According to DFT-r2SCAN, a neutral O vacancy in Sr2HfTaO6 (space group P21/c) (O-rich) has a defect formation energy of 6.66 eV.
According to DFT-r2SCAN, a Vac_N (q = 0) center in La2N9ReSrW2 (space group P3c1) (N-rich) has a defect formation energy of 0.60 eV.
According to r2SCAN+rVV10, a Vac_Sb (q = 0) center in valentinite (antimony trioxide) (Sb-rich) has a defect formation energy of 4.96 eV.
According to DFT-r2SCAN, a Vac_O (q = 0) center in Al5AsO10 (space group Pmn21) (O-rich) has a defect formation energy of 2.39 eV.
At the DFT-r2SCAN level, a Vac_La (q = 0) center in Ca3H9La (space group P3m1) (La-rich) shows a defect formation energy of 5.44 eV.
At the DFT-r2SCAN level, a neutral Ag vacancy in TlAgCd2Se2S2 (space group Fmm2) (Ag-rich) shows a defect formation energy of 1.17 eV.
According to DFT-r2SCAN, a Va_Cu (q = 0) center in CuS3V (space group Pnma) (Cu-rich) has a defect formation energy of 1.58 eV.
According to DFT-HSE06, a Vac_O (q = 0) center in Ba2NbO6Tl (space group R-3) (O-rich) has a defect formation energy of 2.30 eV.